First-principles data

A neutral H vacancy in Cs2PdH2 (space group Pnnm) (30-atom cell) was studied in DFT (r2SCAN), where its net magnetic moment of the simulation cell (spin only) equals 1 μ_B.

A two-dimensional structure of HfTaV2S8 (space group No. 10) (1-layer-thick film) was studied in r2SCAN+D3(BJ), where its net magnetic moment μ equals 0.2 μB per atom.

Within PBEsol+DMFT, a (10-10)-oriented slab of TiPdIn (≈8-Å-thick layer) is found to have a largest long-lived d-shell local moment in the paramagnetic state of 0.486 μ_B, a largest unscreened (instantaneous) d-shell local moment of 1.725 μ_B and a quasiparticle mass enhancement of 1.325.

A neutral Cu monovacancy (site 3 of 3) in Ca2Cu4AlGe3 (space group No. 115) (30 atoms per supercell) was studied in DFT (r2SCAN), where its electronic DOS in a window of about ±0.4 eV centered on the Fermi energy equals 0.391 states/eV per atom.

Within BEEF-vdW, the (010) surface plane of Mo2P3As (space group No. 8) (thickness t = 9.4 Å) is found to have an electronic DOS in a window of about ±0.2 eV centered on the Fermi energy of 0.706 states/eV per atom.

Within DFT (r2SCAN), the (11-20) surface plane of VGaO2 (space group No. 166) (thickness t = 6.9 Å) is found to have a vacuum work function of 3.9 eV.

The (100) surface of Mg3Rh2Zn4 (space group C2/m) (16.6 Å film) was studied in DFT-PBEsol, where its vacuum work function equals 3.9 eV.

Within DFT-PBEsol, the (110) surface plane of BaSr2Zn (space group No. 99) (thickness t = 8.5 Å) (remark: doubtful) is found to have an electronic DOS in a window of about ±0.2 eV centered on the Fermi energy of 1.346 states/eV per atom.

Within MACE-MPA-0 (machine-learned potential), MgScTi4Co6 (space group I4/mmm) is found to have a volume of 14 Å3/atom.

Within DFT-PBEsol, a neutral Zr interstitial in Zr2Ga (space group P63/mmc) (36-atom cell) is found to have an electronic DOS in a window of about ±0.4 eV centered on the Fermi energy of 0.870 states/eV per atom.

Within DFT-PBEsol, the (110) surface plane of MgTaPt2 (space group No. 123) (thickness t = 8.1 Å) is found to have a vacuum work function of 4.6 eV.

Within Stillinger-Weber (force field), CdZn3Se2Te2 (space group Cm) is found to have a bulk modulus K of 64 GPa.